First-principles data

CCHCCHCC on Ru(10-15)
functional: rev-vdW-DF2
closest C(ads)–Ru(surf) contact: 1.99 Å
longest C–C bond in the adsorbed species: 1.45 Å
d(C–H) in the adsorbate: 1.10 Å